Simulation summary

We ran PET-OMAD-S (machine-learned potential) on GeSn (P63mc) and found that its bulk modulus is 48 GPa.
When AgSc2Zn (Pmma) (+1.5% biaxial strain in the (001) plane) is calculated with r2SCAN, the volume is 19.6 Å³ per atom.
As measured, N6Sr (Fddd) has a formation enthalpy of 8.8 kJ/mol, or 0.013 eV/atom (298 K). When N6Sr (P21/m) is calculated with PBEsol+D3, the formation energy is -0.45 eV per atom.
When trigonal elemental selenium (P3121) is calculated with MACE-MPA-0+D3(BJ) (machine-learned potential), the lowest optical phonon at the zone centre (negative if imaginary) is 84.08 cm⁻¹.